Relaxed structures from a DFT study of La on Hf's site near the interface of monoclinic HfO2(001) on amorphous SiO2

They can include metastable forms and reference structures, such as a clean host or a free molecule. Learned potentials proposed many of the starting structures, and made any amorphous part.

A periodic cell (Hf49LaO178Si39, charge -1), relaxed in HSE06:
267
Lattice="11.4649 0 0 0.1224 11.5557 0 0 0 26.6217" pbc="T T T"
O 0.495 4.082 0.044
O 10.429 1.847 0.092
O 2.882 8.722 0.064
O 3.382 11.315 0.055
O 1.113 6.728 0.156
O 7.947 8.957 0.153
O 5.944 4.004 0.263
O 2.716 2.278 0.481
O 0.585 9.289 0.475
O 9.547 5.331 0.567
Hf 5.602 11.339 0.646
O 7.374 0.22 0.671
O 6.376 6.543 0.652
La 3.98 6.764 0.878
Hf 10.034 9.056 0.945
Hf 0.719 2.251 1.206
Hf 7.486 4.713 1.156
Hf 9.014 0.899 1.414
Hf 4.592 3.08 1.389
Hf 2.349 10.101 1.541
Hf 0.142 5.63 1.577
O 5.692 9.532 1.735
O 1.158 0.342 1.781
O 8.175 2.789 1.77
O 3.495 4.737 1.783
Hf 6.998 7.991 1.758
O 10.624 7.379 2.02
O 5.445 1.439 2.38
O 10.06 10.761 2.378
O 0.876 3.764 2.539
O 3.18 8.468 2.629
O 10.762 1.778 2.728
O 7.826 6.162 2.701
O 3.886 10.981 2.722
O 6.204 4.117 2.796
O 8.663 8.689 2.752
O 1.622 6.264 2.882
O 1.142 9.75 3.249
O 8.113 0.632 3.307
O 3.478 2.785 3.278
O 10.39 5.158 3.294
O 5.717 7.485 3.323
Hf 0.179 0.021 3.631
Hf 7.113 2.382 3.624
Hf 2.604 4.602 3.676
Hf 9.521 6.953 3.75
Hf 4.782 9.318 3.688
Hf 3.969 1.021 4.04
Hf 10.843 3.372 4.147
Hf 1.747 7.945 4.123
Hf 8.661 10.353 4.078
Hf 6.316 5.691 4.214
O 1.918 0.747 4.429
O 6.64 10.007 4.381
O 8.829 3.094 4.497
O 4.297 5.379 4.497
O 11.233 7.576 4.609
O 5.855 1.334 5.03
O 10.52 10.572 5.045
O 1.287 3.632 5.113
O 8.222 5.942 5.225
O 3.634 8.243 5.163
O 11.13 1.473 5.33
O 4.367 10.703 5.322
O 6.582 3.802 5.372
O 2.047 6.09 5.449
O 8.947 8.397 5.394
O 3.584 2.023 5.927
O 1.355 9.004 5.919
O 8.258 11.298 5.915
O 10.489 4.372 5.99
O 5.938 6.663 6.029
Hf 1.579 1.735 6.266
Hf 8.477 4.067 6.345
Hf 10.848 8.628 6.346
Hf 6.267 10.962 6.252
Hf 3.91 6.359 6.363
Hf 9.891 0.423 6.697
Hf 5.307 2.745 6.7
Hf 3.098 9.655 6.734
Hf 0.768 5.065 6.785
Hf 7.706 7.354 6.806
O 8.952 2.227 7.123
O 4.368 4.537 7.145
O 6.71 9.139 7.095
O 2.134 11.447 7.054
O 11.306 6.86 7.254
O 6.199 1.04 7.645
O 10.867 10.289 7.648
O 1.645 3.354 7.719
O 8.568 5.652 7.82
O 3.987 7.964 7.772
O 0.091 1.292 7.941
O 4.776 10.523 7.916
O 7.012 3.626 7.986
O 9.349 8.194 8.048
O 2.447 5.914 8.053
O 8.815 0.081 8.514
O 4.285 2.432 8.538
O 1.996 9.297 8.508
O 11.156 4.71 8.638
O 6.647 7.033 8.681
Hf 7.902 1.871 8.885
Hf 5.659 8.811 8.92
Hf 1.083 11.113 8.862
Hf 3.322 4.204 8.964
Hf 10.231 6.509 9.072
Hf 4.701 0.594 9.267
Hf 9.374 9.838 9.35
Hf 0.159 2.891 9.364
Hf 7.097 5.205 9.437
Hf 2.488 7.553 9.445
O 2.705 0.251 9.663
O 7.388 9.53 9.725
O 9.63 2.442 9.86
O 5.091 4.89 9.865
O 0.529 7.099 9.934
O 6.583 0.838 10.244
O 11.251 10.129 10.201
O 2.018 3.173 10.305
O 8.953 5.388 10.433
O 4.418 7.736 10.391
O 0.461 0.987 10.541
O 7.333 3.289 10.525
O 5.135 10.225 10.503
O 2.83 5.593 10.642
O 9.695 7.909 10.738
O 4.316 1.618 11.059
O 2.106 8.832 11.11
O 8.967 10.945 11.137
O 11.251 3.858 11.258
Hf 2.321 1.201 11.511
O 6.706 6.115 11.519
Hf 9.216 3.618 11.579
Hf 4.704 5.921 11.621
Hf 7.061 10.44 11.593
Hf 0.118 8.241 11.71
Hf 6.127 2.19 11.78
Hf 10.756 11.521 11.824
Hf 3.85 9.457 11.887
Hf 1.554 4.582 12.024
O 3.028 11.136 12.343
Hf 8.419 7.012 12.36
O 7.529 8.742 12.367
O 5.008 3.846 12.492
O 1.464 6.869 12.58
O 11.018 9.83 12.713
O 9.633 1.633 12.794
O 2.538 2.879 12.836
O 7.197 0.659 12.871
O 7.61 3.057 13.032
O 4.004 7.706 13
O 0.69 0.645 13.146
O 9.353 4.915 13.097
O 5.458 10.488 13.081
O 10.488 7.048 13.169
O 3.289 5.383 13.277
Si 3.992 3.087 13.53
O 4.779 1.584 13.586
Si 8.243 1.691 13.633
Si 2.719 6.875 13.59
O 0.481 4.766 13.655
Si 10.59 5.561 13.934
Si 5.032 0.04 14.22
O 1.604 9.816 14.269
O 8.092 6.909 14.351
Si 0.826 11.274 14.458
O 3.867 3.466 15.051
O 2.309 7.402 15.069
O 3.923 11.045 15.066
O 10.789 11.014 15.059
O 8.193 1.669 15.258
O 6.129 0.242 15.377
O 10.416 5.359 15.537
Si 1.621 8.795 15.538
O 8.975 9.093 15.549
O 1.512 0.402 15.709
Si 8.243 7.643 15.754
O 11.542 8.643 15.965
Si 10.357 9.764 16.006
Si 6.884 1.379 16.22
Si 2.902 11.126 16.294
O 5.999 2.738 16.42
O 6.78 7.837 16.39
Si 4.601 3.575 16.469
O 4.749 5.162 16.71
O 2.461 9.599 16.679
O 9.044 6.878 16.97
Si 10.267 5.832 17.069
O 3.552 2.978 17.528
O 10.226 10.319 17.5
O 3.42 0.331 17.553
O 0.17 6.544 17.558
O 4.595 7.698 17.647
O 7.198 0.769 17.683
Si 6.112 8.289 17.769
Si 4.212 6.136 17.893
O 6.359 9.871 17.87
O 2.637 5.994 18.126
O 10.028 4.675 18.221
Si 3.098 1.693 18.375
O 1.524 1.715 18.698
Si 7.045 11.073 18.705
Si 1.214 6.365 18.769
O 6.697 7.638 19.145
Si 10.076 10.593 19.068
O 5.02 5.604 19.182
O 10.762 0.381 19.428
O 8.482 10.71 19.373
O 1.336 7.724 19.61
O 4.002 1.719 19.694
Si 10.722 4.379 19.691
O 0.662 5.185 19.723
Si 0.406 1.469 19.847
O 5.949 11.363 19.85
O 10.762 9.393 19.913
O 11.04 2.833 19.987
Si 6.171 6.373 20.003
O 7.396 5.38 20.282
O 1.833 10.127 20.441
Si 0.741 8.921 20.489
Si 4.841 0.769 20.684
O 9.802 4.849 20.934
O 1.203 0.997 21.194
O 5.462 6.784 21.404
O 5.879 1.674 21.51
Si 8.324 4.983 21.546
O 3.817 11.534 21.546
Si 2.212 11.231 21.582
O 5.281 4.162 21.922
O 0.566 8.476 22.035
O 7.775 3.561 22.166
Si 6.268 2.967 22.377
Si 5.018 5.66 22.486
O 8.242 6.193 22.636
O 3.49 5.702 22.92
O 1.729 10.598 23.008
Si 0.749 9.329 23.4
O 5.943 5.862 23.797
O 6.013 2.457 23.898
O 10.772 9.831 23.896
Si 7.368 6.572 23.972
O 10.084 0.712 24.296
O 1.651 4.656 24.302
O 7.144 8.126 24.316
O 11.172 2.998 24.416
Si 3.163 5.171 24.433
O 3.441 1.438 24.538
O 8.272 10.395 24.464
O 1.323 8.408 24.581
O 10.693 5.521 24.785
Si 9.798 10.765 24.767
Si 4.736 2.417 24.878
O 4.074 3.881 24.853
Si 0.298 4.364 25.062
Si 11.029 1.62 25.196
O 8.142 5.884 25.212
Si 7.288 9.414 25.31
O 3.424 6.334 25.445
O 1.061 1.071 25.653
O 5.925 10.18 25.666
Si 9.629 6.189 25.794
Si 2.701 1.082 25.941
O 10.012 7.718 26.012
Si 1.433 8.19 26.179
O 5.103 1.72 26.319
O 9.984 10.77 26.372

A periodic cell (Hf99LaO356Si78, charge +1), relaxed in HSE06:
534
Lattice="11.5873 11.5557 0 -11.3424 11.5557 0 0 0 26.6217" pbc="T T T"
O 0.616 4.096 0.01
O -0.87 1.81 0.069
O -3.538 8.818 0.143
O 2.848 8.787 0.051
O 7.965 8.884 0.127
O 3.42 11.356 0.095
O -0.898 13.394 0.105
O -5.515 15.596 0.079
O 0.582 15.654 0.077
O 3.024 20.212 0.115
O 1.182 6.752 0.182
O -7.902 11.34 0.16
O 1.307 18.311 0.22
O 6.282 15.661 0.311
O 0.547 9.309 0.51
O -8.488 13.838 0.544
O 2.87 13.876 0.505
O -1.822 16.894 0.533
O 0.727 20.871 0.484
O -1.82 5.257 0.569
O -4.018 11.887 0.62
O 6.356 6.354 0.694
Hf 5.613 11.335 0.712
O 7.534 11.699 0.749
O -6.026 6.992 0.783
La 3.906 6.84 0.873
Hf -5.816 11.202 0.867
Hf -1.477 9.015 0.979
Hf 3.652 18.309 0.974
Hf -1.302 20.57 0.956
Hf 0.792 2.245 1.243
Hf -3.702 4.44 1.246
Hf 0.863 13.799 1.215
Hf -3.735 16.269 1.184
Hf 9.242 12.308 1.391
Hf -2.315 12.401 1.38
Hf 4.846 14.717 1.383
Hf 0.172 5.624 1.573
Hf -9.062 10.072 1.595
Hf 2.353 10.126 1.55
Hf -6.835 14.721 1.63
Hf 0.258 17.158 1.602
Hf -4.595 7.87 1.692
Hf 6.997 7.913 1.721
O 5.696 9.443 1.704
O -3.186 14.359 1.722
O -10.094 11.882 1.786
O 1.287 11.903 1.787
O 8.446 14.192 1.781
O 3.75 16.436 1.766
O 3.475 4.811 1.862
O -0.835 7.355 2.015
O -5.518 9.631 1.979
O -0.711 18.91 2.022
O -5.974 12.958 2.342
O -1.414 10.74 2.388
O 10.138 10.66 2.397
O 5.61 12.999 2.37
O 0.892 3.772 2.549
O -3.703 6.117 2.474
O 1.043 15.319 2.547
O -8.166 8.332 2.593
O 3.174 8.476 2.628
O -0.632 1.728 2.721
O 8.633 8.625 2.739
O -2.84 8.651 2.744
O 3.96 10.974 2.693
O -0.586 13.336 2.722
O -5.169 15.629 2.738
O -3.467 17.626 2.686
O -7.53 10.892 2.765
O 6.444 15.545 2.827
O 1.823 17.816 2.808
O 1.595 6.275 2.919
O -1.125 5.119 3.246
O 3.677 14.39 3.23
O 5.75 7.444 3.31
O 1.158 9.77 3.266
O 8.317 12.105 3.304
O -3.259 12.16 3.264
O -7.884 14.353 3.349
O -0.929 16.692 3.28
O 1.375 21.275 3.269
O -5.551 7.525 3.516
Hf 0.294 11.582 3.646
Hf -4.197 13.911 3.643
Hf -1.96 6.955 3.727
Hf 4.803 9.291 3.693
Hf -11.131 11.551 3.665
Hf 7.266 13.811 3.684
Hf 2.753 16.148 3.698
Hf 2.549 4.655 3.778
Hf -6.601 9.273 3.798
Hf -1.803 18.492 3.781
Hf 4.097 12.586 4.022
Hf 1.73 7.971 4.136
Hf -2.81 10.313 4.09
Hf 8.678 10.285 4.11
Hf -7.371 12.531 4.095
Hf -0.629 3.356 4.157
Hf -5.14 5.634 4.204
Hf -0.472 14.903 4.165
Hf -5.034 17.219 4.238
Hf 1.915 19.462 4.159
O 6.652 9.968 4.38
O -9.401 12.27 4.445
O 2.056 12.325 4.396
O -2.62 3.04 4.496
O 4.304 5.35 4.517
O -4.81 10.022 4.479
O -2.501 14.631 4.477
O 4.448 16.918 4.496
O -0.26 7.569 4.593
O -0.072 19.104 4.595
O 10.556 10.541 5.05
O -0.945 10.567 5.042
O 5.989 12.836 5.026
O -5.48 12.897 5.011
O 1.278 3.616 5.129
O -3.246 5.916 5.133
O 1.438 15.183 5.107
O -7.803 8.224 5.189
O 3.637 8.227 5.155
O -3.114 17.493 5.211
O -0.315 1.446 5.327
O 4.372 10.689 5.304
O -0.191 13.024 5.328
O -2.525 8.387 5.391
O -7.08 10.701 5.361
O -4.742 15.347 5.353
O 6.724 15.304 5.391
O 2.198 17.622 5.418
O -2.36 19.931 5.385
O 2.052 6.065 5.453
O 1.35 8.98 5.928
O -3.191 11.31 5.915
O 8.27 11.26 5.914
O -7.751 13.548 5.944
O 3.725 13.574 5.897
O 1.506 20.527 5.925
O -0.978 4.365 5.97
O 5.945 6.644 6.021
O -0.84 15.918 5.976
O -5.505 6.562 6.072
Hf 1.579 1.719 6.305
Hf 6.266 10.935 6.266
Hf -5.168 10.951 6.316
Hf 1.724 13.277 6.28
Hf -2.988 4.042 6.358
Hf 3.913 6.352 6.392
Hf -0.629 8.613 6.362
Hf -2.853 15.612 6.362
Hf 4.058 17.888 6.398
Hf -0.466 20.169 6.365
Hf 3.104 9.642 6.742
Hf -1.441 11.969 6.715
Hf 10.02 11.959 6.716
Hf -6.03 14.3 6.721
Hf 5.439 14.281 6.726
Hf 0.755 5.052 6.818
Hf -3.765 7.336 6.803
Hf -8.353 9.643 6.78
Hf 0.905 16.605 6.803
Hf -3.627 18.897 6.824
O 2.144 11.435 7.04
O -4.753 9.115 7.111
O 6.718 9.117 7.091
O -9.325 11.43 7.064
O -2.376 13.782 7.123
O 9.081 13.767 7.121
O 4.491 16.062 7.149
O 4.376 4.53 7.151
O -0.016 18.4 7.249
O -0.157 6.849 7.252
O -0.594 10.274 7.647
O 6.327 12.57 7.644
O 1.646 3.337 7.725
O -5.138 12.601 7.654
O 1.778 14.89 7.713
O -0.461 21.823 7.651
O -2.898 5.639 7.778
O -7.463 7.94 7.787
O 3.994 7.951 7.77
O -2.765 17.191 7.809
O 0.096 1.275 7.945
O -6.675 10.508 7.946
O 4.781 10.503 7.911
O 0.226 12.832 7.941
O -2.115 8.183 8.047
O -4.326 15.173 7.979
O 7.144 15.158 7.996
O 2.579 17.451 8.047
O -1.981 19.732 8.039
O 2.448 5.901 8.057
O 2.006 9.29 8.507
O -2.526 11.628 8.513
O 8.951 11.622 8.515
O -7.054 13.983 8.542
O 4.409 13.968 8.54
O 2.127 20.84 8.52
O -0.313 4.698 8.633
O -0.175 16.253 8.627
O -4.793 7.027 8.693
O 6.656 7.022 8.672
Hf 5.662 8.799 8.937
Hf -10.376 11.103 8.888
Hf 1.089 11.102 8.877
Hf -3.433 13.422 8.901
Hf 8.033 13.41 8.906
Hf 3.326 4.198 8.988
Hf -5.793 8.794 8.96
Hf 3.454 15.744 8.986
Hf -1.239 6.506 9.088
Hf -1.101 18.054 9.084
Hf -6.643 12.148 9.295
Hf 4.825 12.132 9.286
Hf 0.158 2.881 9.386
Hf -4.364 5.192 9.445
Hf -2.089 9.828 9.37
Hf 9.378 9.817 9.37
Hf 0.287 14.433 9.377
Hf 2.485 7.547 9.466
Hf -4.244 16.753 9.455
Hf 2.623 19.092 9.474
O -4.073 9.532 9.739
O 7.389 9.526 9.721
O -8.636 11.805 9.672
O 2.829 11.8 9.665
O -1.831 2.428 9.865
O 0.526 7.089 9.938
O -1.705 13.99 9.861
O -6.25 16.438 9.87
O 5.22 16.436 9.868
O 0.66 18.639 9.938
O -0.209 10.129 10.204
O 6.71 12.387 10.25
O -0.084 21.679 10.209
O 2.02 3.174 10.311
O -4.756 12.398 10.254
O 2.148 14.724 10.307
O -2.502 5.362 10.398
O -7.031 7.728 10.403
O 4.425 7.732 10.391
O -2.377 16.939 10.424
O 0.463 0.982 10.546
O -6.323 10.223 10.526
O 5.136 10.22 10.507
O 0.589 12.539 10.545
O -4.001 14.842 10.526
O 7.459 14.834 10.533
O 2.963 17.147 10.644
O 2.835 5.594 10.65
O -1.772 7.904 10.742
O -1.641 19.47 10.722
O 2.11 8.821 11.115
O -2.494 10.95 11.14
O 8.97 10.938 11.138
O -7.026 13.176 11.068
O 4.441 13.165 11.063
O 2.243 20.379 11.115
O -0.214 3.853 11.261
O -0.084 15.408 11.256
O -4.745 6.105 11.526
Hf -9.025 12.759 11.533
Hf 2.445 12.757 11.529
O -4.632 17.661 11.505
Hf -2.25 3.615 11.591
Hf 4.703 5.916 11.639
Hf 7.062 10.444 11.604
Hf -4.401 10.454 11.615
Hf -2.117 15.167 11.593
Hf 4.838 17.467 11.641
Hf 0.112 8.236 11.727
Hf 0.247 19.796 11.719
Hf -0.707 11.525 11.837
Hf 10.756 11.521 11.838
Hf 6.249 13.743 11.796
Hf -5.214 13.752 11.796
Hf -7.604 9.459 11.914
Hf 3.855 9.456 11.902
Hf 1.549 4.586 12.045
Hf 1.68 16.139 12.039
O -8.433 11.136 12.346
O 3.024 11.129 12.342
Hf -3.06 7.024 12.41
O 7.519 8.737 12.355
O -3.945 8.754 12.383
Hf -2.924 18.567 12.363
O -6.336 15.41 12.497
O 5.133 15.404 12.494
O 1.459 6.863 12.59
O 1.594 18.422 12.586
O -0.452 9.828 12.713
O -0.322 21.382 12.715
O 2.538 2.884 12.844
O -1.709 13.201 12.8
O 9.759 13.195 12.793
O 2.667 14.438 12.846
O -4.138 12.226 12.882
O 7.33 12.217 12.876
O -7.447 7.692 13.003
O 4.004 7.695 12.999
O -3.73 14.624 13.034
O 7.737 14.615 13.038
O -2.125 4.938 13.088
O -6.004 10.504 13.099
O 5.46 10.504 13.086
O -10.642 12.206 13.143
O 0.82 12.204 13.146
O -1.986 16.478 13.092
O -0.987 7.059 13.192
O -0.853 18.607 13.153
O 3.281 5.382 13.287
O 3.413 16.934 13.281
Si -7.351 14.654 13.544
Si 4.119 14.657 13.549
Si 2.715 6.876 13.604
O 4.901 13.15 13.595
O -6.56 13.153 13.594
Si -3.097 13.261 13.65
Si 8.372 13.251 13.644
Si 2.849 18.429 13.6
O 0.461 4.766 13.66
O 0.597 16.323 13.654
Si -0.89 5.566 13.948
Si -0.753 17.128 13.934
Si -6.304 11.611 14.242
Si 5.163 11.607 14.238
O 1.603 9.825 14.275
O -3.253 18.467 14.337
O 1.742 21.387 14.267
O -3.399 6.927 14.385
Si -10.626 11.288 14.464
Si 0.834 11.288 14.469
O 2.306 7.415 15.076
O -0.67 11.03 15.063
O 3.935 11.046 15.08
O 10.799 11.028 15.054
O -7.535 11.061 15.086
O -7.48 15.042 15.059
O 4.01 15.06 15.064
O 2.444 18.97 15.071
O 8.331 13.238 15.265
O -3.152 13.255 15.271
O -5.205 11.825 15.392
O 6.264 11.827 15.384
O -1.076 5.354 15.544
O -2.485 9.111 15.536
O 8.991 9.101 15.514
O -0.922 16.952 15.534
Si 1.752 20.364 15.537
Si 1.618 8.809 15.55
O -9.822 11.976 15.711
O 1.649 11.976 15.707
Si -3.109 19.224 15.732
Si -3.22 7.671 15.787
O 0.206 20.207 15.946
O 0.076 8.662 15.984
Si -1.11 9.783 16.013
Si -0.978 21.327 15.994
Si -4.462 12.97 16.237
Si 7.018 12.965 16.23
O 6.763 7.921 16.323
Si -8.564 11.14 16.309
Si 2.908 11.139 16.305
O -5.356 14.323 16.431
O 6.137 14.325 16.418
O -4.661 7.883 16.46
Si -6.756 15.156 16.482
Si 4.739 15.158 16.488
O 4.731 5.186 16.727
O -9.008 9.613 16.686
O 2.459 9.616 16.688
O 4.905 16.738 16.759
O -2.398 6.91 16.987
O -2.338 18.444 16.957
Si -1.198 5.838 17.079
Si -1.094 17.42 17.067
O 0.192 6.52 17.547
O -1.268 10.338 17.503
O 10.227 10.309 17.493
O -7.819 14.555 17.526
O 3.684 14.551 17.536
O 4.579 7.747 17.593
O -7.944 11.905 17.574
O 3.537 11.906 17.563
O 0.257 18.152 17.573
O -6.871 7.735 17.655
Si 6.079 8.383 17.69
O -4.154 12.37 17.704
O 7.327 12.375 17.7
Si -5.366 8.341 17.818
O 6.293 9.97 17.798
Si 4.215 6.19 17.893
O -5.147 9.929 17.911
Si 4.336 17.732 17.91
O 2.752 17.601 18.075
O -1.459 4.695 18.239
O 2.652 6.026 18.182
O -1.312 16.245 18.203
Si -8.288 13.276 18.372
Si 3.208 13.271 18.378
O 1.48 1.737 18.692
Si -4.437 11.126 18.731
Si 7.02 11.107 18.692
O 1.632 13.3 18.693
Si 1.336 17.943 18.747
Si 1.206 6.366 18.788
O 6.713 7.78 19.064
Si -1.412 10.619 19.07
Si 10.053 10.592 19.057
O 5.066 5.715 19.177
O -4.823 7.716 19.227
O 5.097 17.234 19.245
O 8.454 10.693 19.345
O -3.002 10.749 19.391
O 10.848 11.943 19.423
O -0.59 11.955 19.422
O 1.282 7.725 19.635
O 1.45 19.277 19.632
Si -0.767 4.392 19.706
O 0.647 5.183 19.736
O -7.4 13.315 19.703
O 4.094 13.286 19.709
Si -0.592 15.952 19.658
O 0.832 16.719 19.67
Si 0.363 1.481 19.84
Si 0.514 13.045 19.84
Si 6.227 6.524 19.939
O -0.741 9.415 19.922
O -5.515 11.447 19.89
O 5.94 11.384 19.858
O -0.593 20.961 19.92
O -0.467 2.843 20.007
O -0.323 14.407 19.993
Si -5.344 6.444 20.077
O -3.863 17.117 20.197
O -4.103 5.474 20.37
Si 0.694 8.931 20.502
O -9.637 10.129 20.452
O 1.8 10.124 20.462
Si 0.849 20.483 20.489
Si 4.933 12.329 20.69
Si -6.541 12.388 20.691
O -1.478 16.497 20.902
O -1.688 4.872 20.951
O -10.177 12.558 21.189
O 1.306 12.567 21.191
O 5.556 6.958 21.357
O -6.05 6.811 21.5
O 5.952 13.246 21.53
O -5.551 13.347 21.525
Si -2.967 16.662 21.454
Si -3.152 5.008 21.588
Si -9.275 11.25 21.573
Si 2.179 11.24 21.586
O 3.788 11.533 21.555
O -7.674 11.586 21.57
O -6.084 15.891 21.807
O -3.569 15.231 21.996
O 5.335 15.731 21.997
O 0.677 20.048 22.047
O 0.5 8.5 22.055
Si -5.081 14.7 22.234
O 7.859 15.132 22.156
Si 5.037 5.835 22.394
Si 6.36 14.537 22.382
Si 5.127 17.232 22.576
O -3.055 17.827 22.596
O 3.5 5.972 22.806
O -3.186 6.151 22.763
O -9.747 10.623 23.017
O 1.669 10.627 23.021
O 3.637 17.334 23.129
Si 0.699 9.352 23.413
Si 0.887 20.891 23.405
O 5.96 5.942 23.727
O -5.251 14.326 23.816
O -5.503 5.815 23.872
O 6.172 14.013 23.914
Si -3.951 18.204 23.906
Si -4.108 6.568 24.045
O -0.739 9.824 23.966
O -0.546 21.348 23.978
O 1.555 5.023 24.223
Si 3.099 5.427 24.284
O -4.376 8.134 24.3
O 7.168 8.198 24.273
O -1.275 12.258 24.343
O 10.363 12.253 24.32
O -0.025 2.964 24.383
O -0.157 14.542 24.428
O 1.837 16.165 24.416
O -3.253 10.398 24.524
O 8.311 10.462 24.509
O 3.87 4.001 24.556
O 1.288 8.425 24.593
O 3.625 12.999 24.588
Si 3.339 16.695 24.593
O 1.5 19.971 24.588
O -0.903 5.385 24.773
Si -1.722 10.766 24.811
Si 9.848 10.786 24.8
O -7.449 12.988 24.829
Si -6.528 14.323 24.754
O -0.617 17.067 24.778
Si 4.926 13.96 24.916
Si 0.342 4.406 25.034
O 4.278 15.429 24.988
Si 0.434 15.899 25.08
Si -0.241 1.604 25.178
Si -0.3 13.165 25.209
O -3.187 17.513 25.162
Si -4.226 9.378 25.337
Si 7.309 9.454 25.305
O -3.396 5.998 25.398
O 3.523 6.434 25.4
O -10.066 12.597 25.609
O 5.955 10.213 25.698
O 1.21 12.649 25.68
Si -1.698 17.759 25.746
O 3.55 17.764 25.727
Si -1.834 6.166 25.82
O -5.564 10.119 25.814
O -1.371 7.671 26.036
Si -8.481 12.638 26.03
Si 2.852 12.671 25.975
O -1.239 19.259 26.007
Si 1.389 8.237 26.19
Si 1.543 19.776 26.182
O -5.853 14.236 26.317
O -1.571 10.775 26.431
O 9.988 10.787 26.423
O 5.323 13.329 26.379
